the aqueous complexation reaction [Ce(H<sub>2</sub>O)<sub>8</sub>]³⁺ + C<sub>6</sub>H<sub>12</sub>NO<sub>4</sub>⁻ = [Ce(C<sub>6</sub>H<sub>12</sub>NO<sub>4</sub>)(H<sub>2</sub>O)<sub>4</sub>]²⁺ + 4 H<sub>2</sub>O (ligand, in any protonation state: bicinate) was studied in PBE0-D3(BJ)/SMD//B3LYP-D4 with no outer waters (remark: the same calculation in ωB97M-V/SMD missed its lab check; the method's mean absolute error on like measurements is 10.0 log units), where its log stability constant (log₁₀ K) at 25 °C equals 13.6. S on C's site next to Si on C's site in C (space group Fd-3m) (charge -1, spin 1/2, about Cs symmetry, nucleus: C with 4 C at 1.50 to 1.57 Å, 1.5 Å from the atom with the most spin) was studied in PBEsol on HSE06 geometries, where its isotropic ¹³C hyperfine coupling constant equals 44.0 MHz, its axial component b of the carbon-13 hyperfine tensor (A∥ = a + 2b) equals 0.95 MHz and its net unpaired spin inside the atomic Voronoi polyhedron equals 0.010 electrons.